DFT results

scalar-relativistic Hartree-Fock run on single gas-phase pair of neutral H and Mn atoms, zero of energy at infinitely separated atoms, lowest electronic state obtained (remark: not checked against measurements) finished: interatomic potential at 0.25 Å = 394.7 eV, interatomic potential at 0.3 Å = 263.3 eV, interatomic potential at 0.35 Å = 180.0 eV, interatomic potential at 0.4 Å = 126.0 eV, interatomic potential at 0.45 Å = 90.21 eV, interatomic potential at 0.5 Å = 66.03 eV
r2SCAN meta-GGA run on SiC [P6_3mc, hexagonal], basal Shockley partial with an angle of 90° between its Burgers vector and line direction, 4H polytype, Burgers vector 1/3⟨1-100⟩, line along ⟨11-20⟩, glide plane (0001), core structure: glide set, with the single-period reconstruction, dipole array with cores 19 Å apart (remark: the same calculation in HSE06 missed its lab check) finished: energy of the highest occupied state above the bulk valence band maximum, taken over both cores, for a bulk band gap of 2.61 eV = 0.50 eV, lowest unoccupied level relative to the bulk VBM (over both cores, bulk band gap 2.61 eV) = 2.07 eV
PBEsol + Boltzmann transport with a constant mean free path run on Ba5Al5Sn [P-6m2], r2SCAN structure (remark: not checked against measurements) finished: [ρ(B) − ρ(0)]/ρ(0) (orbital, B ⊥ J, mean of three axes, Bλ = 100 T nm) = 1.8 %, [ρ(B) − ρ(0)]/ρ(0) (orbital, B ⊥ J, mean of three axes, Bλ = 1000 T nm) = 38 %, orbital magnetoresistance with field parallel to current (average of three axes, B times mean free path = 100 T nm) = 0.58 %, orbital magnetoresistance with field parallel to current (average of three axes, B times mean free path = 1000 T nm) = 10 %
a collision-limit estimate on r²SCAN-D4//PBE0-D3(BJ) run on gas-phase reaction CoI → Co + I (remark: not checked against measurements; spin-orbit coupling is treated only roughly) finished: upper-limit estimate of log10(k∞ / s⁻¹) at T = 200 °C = -14.8, upper-limit estimate of log10(k∞ / s⁻¹) at T = 300 °C = -9.6, upper-limit estimate of log10(k∞ / s⁻¹) at T = 400 °C = -6.0
binary-encounter-Bethe (BEB) theory on Hartree-Fock orbitals with an ωB97M-V threshold run on gaseous WI6, name: tungsten hexaiodide (remark: not checked against measurements; Hartree-Fock's electronic state may differ from DFT's) finished: total EI cross section (70 eV) = 35.1 Å², total EI cross section (100 eV) = 32.0 Å², total EI cross section (200 eV) = 23.3 Å², total EI cross section (500 eV) = 12.8 Å², total EI cross section (1000 eV) = 7.53 Å²
r2SCAN meta-GGA run on amorphous InGaZnO4, O atom (bonded to 2 In and 1 Ga; 3.48 Å from the defect) at interstitial H (charge +1; as a hydroxyl; nearest metals Ga at 2.4 Å, Ga at 2.5 Å, In at 2.5 Å, In at 2.6 Å and Zn at 3.3 Å) (remark: not checked against measurements; a learned potential made the glass; without the cell's charged background, about 0.2 eV higher per unit of positive charge; with the core hole its sign may differ) finished: initial-state O 1s core-level shift (CLS) from the mean O binding energy in the defect-free film = -0.17 eV, initial-state ΔBE(O 1s) vs. the same atom without the defect = -0.02 eV
r²SCAN-D4//ωB97X-D3(BJ) run on the gas-phase dissociative electron attachment e⁻ + NI3 → NI2⁻ (as loosely held pieces) + I (remark: not checked against measurements) finished: 0 K thermochemical limit for the reaction = -1.74 eV
LAK on r²SCAN geometries run on amorphous indium gallium zinc oxide with an atomic ratio of In:Ga:Zn = 2:1:3, O atom (bonded to 1 In and 3 Zn; 3.98 Å from the defect) at interstitial H (charge -1; as H on metal; nearest metals Zn at 1.7 Å, In at 2.0 Å, Zn at 3.0 Å, In at 3.0 Å and Zn at 3.5 Å) (remark: such values missed their lab check; a learned potential made the glass; usually not the lowest form at this charge) finished: oxygen-17 quadrupolar coupling C_Q = 2.96 MHz